Simulation summary

Calculations on ScAg2O4 [I4_1/a] with r²SCAN yield an E_f of -1.42 eV/atom.
Calculations on HfPd6Al [Amm2] with PBEsol yield an E_f of -0.78 eV/atom.
With HSE06, we obtain for RbAuF6 [R-3] an E_f of -1.51 eV/atom.
Calculations on YZnPTe [R-3m] with r2SCAN+D3(BJ) yield an E_f of -1.04 eV/atom.
Calculations on OsCo5Ga6 [Immm] with PBEsol yield an E_f of -0.26 eV/atom.
With HSE06, we obtain for TiSnPt10P2 [I4/mmm] (remark: doubtful: it includes the strain energy of another functional's geometry) an E_f of -0.68 eV/atom.
Calculations on CsZnIrCl6 [P312] with LDA (remark: doubtful: it includes the strain energy of another functional's geometry) yield an E_f of -1.26 eV/atom.
Calculations on Mg2SnTe3 [P-3m1] with MACE-MPA-0 (machine-learned potential) yield an E_f of -0.64 eV/atom.
With HSE06, we obtain for Pb4CdSnS6 [P2/m] an E_f of -0.53 eV/atom.
Calculations on Cd2Pb2SbPAs2 [P1] with PET-OMAD-S (machine-learned potential) yield an E_f of 0.13 eV/atom.
With RPA@r2SCAN, we obtain for In2TeSe [P-3m1] an E_f of -0.50 eV/atom.
Calculations on Sm3S4 [I-43d] with PBEsol yield an E_f of -2.16 eV/atom.
Calculations on C20H8Se2 [P2_1/c] with rVV10 yield an E_f of 0.00 eV/atom.
With r2SCAN+D4, we obtain for As4SO7 [P-1] (remark: doubtful: it includes the strain energy of another functional's geometry) an E_f of -1.11 eV/atom.
Calculations on Ag2InSeS2 [Cc] with r²SCAN yield an E_f of -0.35 eV/atom.
Calculations on Pd4Zn3Al [I4/mmm] with BLYP (remark: doubtful: it includes the strain energy of another functional's geometry) yield an E_f of -0.53 eV/atom.
Calculations on HfNi4Cd [F-43m] with r²SCAN yield an E_f of -0.33 eV/atom.
With optB88-vdW, we obtain for Pb4ZnS2Se3 [R-3m] an E_f of -0.63 eV/atom.
Calculations on Bi2RuFeO6 [P4/mmm] with LDA (remark: doubtful: it includes the strain energy of another functional's geometry) yield an E_f of -1.28 eV/atom.
Calculations on Ni4CoAl5 [P4/mmm] with HSE06 yield an E_f of -0.66 eV/atom.
Calculations on TaNbTi4Mo2 [P-4m2] with r²SCAN yield an E_f of -0.02 eV/atom.
With PET-OMat-S (machine-learned potential), we obtain for Rh2Au [P-3m1] an E_f of 0.13 eV/atom.
Calculations on Cr2RhCu [P4/mmm] with PBEsol yield an E_f of 0.15 eV/atom.
With PBEsol, we obtain for TiMoCo6 [Fm-3m] an E_f of -0.20 eV/atom.